DFT results

TiV2Cu [No. 99]
functional: r²SCAN
titanium 3d density of states at the Fermi energy per eV per titanium atom: 0.98
vanadium 3d density of states at the Fermi energy per eV per vanadium atom: 1.03
copper 3d density of states at the Fermi energy per eV per copper atom: 0.19

Y5Ni2Sb [No. 140]
functional: r²SCAN
mean Bader basin volume V_Bader of Y: 19.1 Å³
mean Bader basin volume V_Bader of Ni: 28.2 Å³
mean Bader basin volume V_Bader of Sb: 42.1 Å³